Calculated properties

When Pd_3 cluster on the clean Ti-terminated TiN(111) surface (lowest form found, unreacted with the surface) is calculated with r²SCAN+rVV10 (remark: this method missed its lab check; the program warned about an electronic state; the slab's magnetism may be an artefact), the cluster binding energy per atom vs. separated adatoms on the surface (positive = bound) is 0.12 eV, the detachment energy of one atom to an isolated adatom is 0.26 eV and the mean adsorption energy per atom relative to free atoms (positive = exothermic) is 5.13 eV. When a 5-atom Al cluster on Si(111), with one CH3 on each top Si atom (lowest form found, unreacted with the surface) is calculated with r²SCAN+rVV10 (remark: this method missed its lab check; may include a change of the surface itself), the cluster binding energy per atom vs. separated adatoms on the surface (positive = bound) is 1.72 eV, the detachment energy of one atom to an isolated adatom is 2.63 eV, the ΔE per atom relative to bulk metal is 1.79 eV, the mean adsorption energy per atom relative to free atoms (positive = exothermic) is 1.95 eV and the reaction energy for dissociation into adsorbed fragments of 3 and 2 atoms is 3.24 eV. We ran rev-vdW-DF2 on Rh6 adsorbed on the fluorinated α-Al2O3(0001) surface with 15.3 bridging F atoms per nm² (lowest form found, unreacted with the surface) (remark: the same calculation in r2SCAN+rVV10 missed its lab check; the program warned about an electronic state; its magnetic state differs between methods) and found that its cluster binding energy per atom vs. separated adatoms on the surface (positive = bound) is 3.18 eV, its detachment energy of one atom to an isolated adatom is 4.00 eV, its ΔE per atom relative to bulk metal is 2.80 eV, its mean adsorption energy per atom relative to free atoms (positive = exothermic) is 3.31 eV, its reaction energy for dissociation into adsorbed fragments of 4 and 2 atoms is 4.87 eV and its reaction energy for dissociation into adsorbed fragments of 3 and 3 atoms is 5.27 eV. When a 3-atom Al cluster on Cu(111) (lowest form found, unreacted with the surface) is calculated with DFT-PBEsol (remark: the same calculation in r2SCAN+rVV10 missed its lab check), the cluster binding energy per atom vs. separated adatoms on the surface (positive = bound) is 0.27 eV, the detachment energy of one atom to an isolated adatom is 0.49 eV, the ΔE per atom relative to bulk metal is 0.16 eV and the mean adsorption energy per atom relative to free atoms (positive = exothermic) is 3.65 eV. When cluster of 3 Mn atoms on Ru(0001) (lowest form found, unreacted with the surface) is calculated with r²SCAN+rVV10 (remark: this method missed its lab check), the cluster binding energy per atom vs. separated adatoms on the surface (positive = bound) is 0.07 eV, the detachment energy of one atom to an isolated adatom is 0.20 eV and the mean adsorption energy per atom relative to free atoms (positive = exothermic) is 3.71 eV. We ran r²SCAN+rVV10 on Ir_5 cluster supported on a WS2 monolayer (lowest form found, unreacted with the surface) (remark: this method missed its lab check) and found that its cluster binding energy per atom vs. separated adatoms on the surface (positive = bound) is 1.79 eV, its detachment energy of one atom to an isolated adatom is 3.09 eV, its ΔE per atom relative to bulk metal is 2.99 eV and its mean adsorption energy per atom relative to free atoms (positive = exothermic) is 4.59 eV. We ran DFT-PBEsol on Au_5 cluster supported on a MoS2 monolayer (lowest form found, unreacted with the surface) (remark: the same calculation in r2SCAN+rVV10 missed its lab check) and found that its cluster binding energy per atom vs. separated adatoms on the surface (positive = bound) is 1.38 eV, its detachment energy of one atom to an isolated adatom is 1.54 eV, its ΔE per atom relative to bulk metal is 1.36 eV, its mean adsorption energy per atom relative to free atoms (positive = exothermic) is 2.37 eV and its reaction energy for dissociation into adsorbed fragments of 3 and 2 atoms is 1.52 eV. We ran DFT-PBEsol on Zn5 cluster adsorbed on clean AlN(10-10) (lowest form found, unreacted with the surface) (remark: the same calculation in r2SCAN+rVV10 missed its lab check) and found that its cluster binding energy per atom vs. separated adatoms on the surface (positive = bound) is 0.25 eV, its detachment energy of one atom to an isolated adatom is 0.83 eV, its ΔE per atom relative to bulk metal is 0.36 eV, its mean adsorption energy per atom relative to free atoms (positive = exothermic) is 1.22 eV and its reaction energy for dissociation into adsorbed fragments of 3 and 2 atoms is 1.09 eV. We ran DFT-PBEsol on a 2-atom Fe cluster on bare monoclinic HfO2(-111) (lowest form found, unreacted with the surface) (remark: the same calculation in r2SCAN+rVV10 missed its lab check; rests on an intact structure that is metastable against reacting with the surface) and found that its cluster binding energy per atom vs. separated adatoms on the surface (positive = bound) is 0.91 eV and its detachment energy of one atom to an isolated adatom is 1.82 eV. We ran r²SCAN+rVV10 on Rh_2/α-cristobalite SiO2(101), Cl coverage 4.9 per nm² (lowest form found, unreacted with the surface) (remark: this method missed its lab check; rests on an intact structure that is metastable against reacting with the surface; the flat form may be barely stable, or a saddle) and found that its cluster binding energy per atom vs. separated adatoms on the surface (positive = bound) is 0.48 eV, its detachment energy of one atom to an isolated adatom is 0.95 eV, its ΔE per atom relative to bulk metal is 3.87 eV and its mean adsorption energy per atom relative to free atoms (positive = exothermic) is 1.92 eV. We ran r²SCAN+rVV10 on cluster of 3 Sn atoms on Co(0001) (lowest form found, unreacted with the surface) (remark: this method missed its lab check) and found that its cluster binding energy per atom vs. separated adatoms on the surface (positive = bound) is 0.08 eV, its detachment energy of one atom to an isolated adatom is 0.17 eV and its mean adsorption energy per atom relative to free atoms (positive = exothermic) is 4.31 eV. When cluster of 3 Cu atoms on W(110) (lowest form found, unreacted with the surface) is calculated with DFT-PBEsol (remark: the same calculation in r2SCAN+rVV10 missed its lab check), the cluster binding energy per atom vs. separated adatoms on the surface (positive = bound) is 0.16 eV, the detachment energy of one atom to an isolated adatom is 0.26 eV, the ΔE per atom relative to bulk metal is 0.04 eV and the mean adsorption energy per atom relative to free atoms (positive = exothermic) is 4.04 eV. When a 5-atom Sb cluster on bare cubic TaN(100), distorted (lowest form found, unreacted with the surface) is calculated with r²SCAN+rVV10 (remark: this method missed its lab check; a larger cell may hold a lower, longer shape; the slab's magnetism may be an artefact; a soft, vacancy-free slab, unlike the real crystal), the cluster binding energy per atom vs. separated adatoms on the surface (positive = bound) is 0.44 eV, the detachment energy of one atom to an isolated adatom is 0.23 eV, the mean adsorption energy per atom relative to free atoms (positive = exothermic) is 3.40 eV and the reaction energy for dissociation into adsorbed fragments of 3 and 2 atoms is 0.09 eV. We ran RPBE on a 4-atom Co cluster on Mo(110) (lowest form found, unreacted with the surface) (remark: the same calculation in r2SCAN+rVV10 missed its lab check) and found that its cluster binding energy per atom vs. separated adatoms on the surface (positive = bound) is 0.13 eV, its detachment energy of one atom to an isolated adatom is 0.30 eV, its ΔE per atom relative to bulk metal is 0.27 eV, its mean adsorption energy per atom relative to free atoms (positive = exothermic) is 4.08 eV and its reaction energy for dissociation into adsorbed fragments of 2 and 2 atoms is 0.20 eV. We ran rev-vdW-DF2 on a 6-atom Cu cluster on bare β-Si3N4(0001) (lowest form found, unreacted with the surface) (remark: the same calculation in r2SCAN+rVV10 missed its lab check; the surface is metastable, as it has a lower form) and found that its cluster binding energy per atom vs. separated adatoms on the surface (positive = bound) is 0.28 eV, its ΔE per atom relative to bulk metal is 0.20 eV, its mean adsorption energy per atom relative to free atoms (positive = exothermic) is 3.39 eV, its reaction energy for dissociation into adsorbed fragments of 4 and 2 atoms is 0.22 eV and its reaction energy for dissociation into adsorbed fragments of 3 and 3 atoms is 0.59 eV. When the Ir_5 cluster supported on bare rutile TiO2(110) (lowest form found, unreacted with the surface) is calculated with rev-vdW-DF2 (remark: the same calculation in r2SCAN+rVV10 missed its lab check; depends on the slab's thickness), the cluster binding energy per atom vs. separated adatoms on the surface (positive = bound) is 2.39 eV, the detachment energy of one atom to an isolated adatom is 3.05 eV, the ΔE per atom relative to bulk metal is 2.49 eV, the mean adsorption energy per atom relative to free atoms (positive = exothermic) is 5.22 eV and the reaction energy for dissociation into adsorbed fragments of 3 and 2 atoms is 3.94 eV.